DFT results

1. Fe4Co4Ni5 (I4/m), neutral missing nickel atom (v_Ni) (next to 4 Fe and 8 Ni), 26-atom cell, chemical potentials of the pure elements: HSE06 (remark: doubtful: it includes the strain energy of another functional's geometry) defect formation energy 1.88 eV